DFT results

[r2SCAN+rVV10] WO2Cl2 (tungsten dioxydichloride) [Fmm2, #42]: hole effective mass in the heaviest direction = 4.80 m_e, energy separation to the next band at the valence band maximum = 0.42 eV, minimum interband spacing to the next-higher band over near-edge electron states = 0.01 eV, minimum splitting between the top two valence bands near the VBM = 0.02 eV, energy separation between the CBM and the opposite-spin conduction band edge = 0.00 eV, absolute VBM offset between spin channels = 0.00 eV
[r2SCAN] CaCN2 (calcium cyanamide) [P6_3/mmc, #194]: high-frequency relative permittivity = 3.19, frequency of the lowest Γ-point optical mode = 34 cm⁻¹, maximum zone-center phonon frequency with LO-TO splitting = 2222 cm⁻¹
[PBEsol] AgS2 [Pa-3, #205]: magnetic moment per atom = 0.00 μB per atom
[r2SCAN+rVV10] ordered ZnGe0.5Si0.5As2 [I-4, #82]: calculated smallest direct gap = 1.14 eV
[vdW-DF3-opt2] LuSe2S [Cmcm]: area-normalized exfoliation energy = 24.8 meV Å⁻²
[r2SCAN+rVV10] MgTlAs [F-43m]: calculated energy band gap = 0.53 eV
[phonons alone in r2SCAN, at 300 K] LiPdPtBe [F-43m]: electron mean free path λ at 300 K (r2SCAN) = 33.9 nm
[r2SCAN] LiSnTb3Te3 [Pm-3m, #221], temperature: 300, doping: 20 (remark: 4f levels left out): Fermi surface complexity factor at 300 K for an electron concentration of 10²⁰ cm⁻³ = 6.3, Fermi surface complexity factor at 300 K for a hole concentration of 10²⁰ cm⁻³ = 2.7